According to r2SCAN+rVV10, the reaction C5H13O2Si* + H* → C3H8 + C2H6O2Si* at a full inhibitor layer of trimethoxy(propyl)silane (bound by Si(nPr)(OMe)3 + H* → SiC5H13O2* + CH4O; 2.8 per nm²) on amorphous SiO2 with 4.1 OH per nm² (1.45 nm² cell) (remark: one patch of a glass that a learned potential made; the slab has a lower form) has a q_Bader of the reacting O atom at the transition state of -1.55 e, a q_Bader of the reacting H atom at the transition state of 0.39 e, a q_Bader of the reacting Si atom at the transition state of 3.25 e and a q_Bader of the reacting C atom at the transition state of -0.61 e.